First-principles data

We ran r²SCAN on Ti4Zr4BiSb3 (Amm2) and found that its mean distance from Sb to its 9 nearest neighbours is 2.954 Å.